1. CrB-type GeSr: r²SCAN shear modulus 31 GPa, Young's modulus 74 GPa
2. AlBiIrNaRu2Ti3 (I-4m2): r²SCAN shear modulus 53 GPa, Young's modulus 131 GPa
3. C2HfMo (R3m): r²SCAN shear modulus 200 GPa, Young's modulus 490 GPa
4. half-Heusler AsHfIr: r²SCAN shear modulus 66.4 GPa, Young's modulus 177 GPa
5. LuTi5Pt5AuGe6 (Pmm2): r²SCAN shear modulus 61 GPa, Young's modulus 161 GPa
6. KPtGa6 (P4/nbm): r²SCAN shear modulus 8 GPa, Young's modulus 22 GPa
7. C3Ce2Mn2 (C2/m): GGA-PBEsol shear modulus 65 GPa, Young's modulus 171 GPa
8. Cs4O4Ti (P21/c): r²SCAN shear modulus 10 GPa, Young's modulus 26 GPa
9. La2Rh (Pnma): r²SCAN shear modulus 15 GPa, Young's modulus 42 GPa
10. BiInTe (Pnma): r2SCAN+rVV10 shear modulus 15 GPa, Young's modulus 37 GPa
11. ScNi3Al2 (P-3m1): r²SCAN shear modulus 68 GPa, Young's modulus 176 GPa
12. Ni7PtSi8 (P-1): r²SCAN shear modulus 91 GPa, Young's modulus 233 GPa
13. Bi3RhNb11WO36 (P1): r²SCAN shear modulus 60 GPa, Young's modulus 143 GPa
14. Hf2N3Sn4Ti3 (R3m): r²SCAN shear modulus 66 GPa, Young's modulus 170 GPa
15. Cd5Mg2Sb2Te4 (C2/c): r2SCAN+rVV10 shear modulus 14 GPa, Young's modulus 38 GPa
16. Hf2Co (Fd-3m): r²SCAN shear modulus 55 GPa, Young's modulus 146 GPa
17. O3SeSi2 (Ima2): r²SCAN shear modulus 26 GPa, Young's modulus 58 GPa
18. Co9TiW2 (R-3m): r²SCAN shear modulus 128 GPa, Young's modulus 330 GPa
19. Mo2N6W3 (P63/mcm): r²SCAN shear modulus 199 GPa, Young's modulus 494 GPa
20. LuPdSc (I41/amd): r²SCAN shear modulus 35 GPa, Young's modulus 93 GPa
21. GdAg24Al7F48 (P-1): r²SCAN shear modulus 10 GPa, Young's modulus 30 GPa
22. LiZr2O2N (P-3m1): r²SCAN shear modulus 72 GPa, Young's modulus 185 GPa
23. GaO6ScTe (P42nm): r2SCAN+rVV10 shear modulus 101 GPa, Young's modulus 260 GPa
24. Al3Cu2Y (P6/mmm): r²SCAN shear modulus 78 GPa, Young's modulus 188 GPa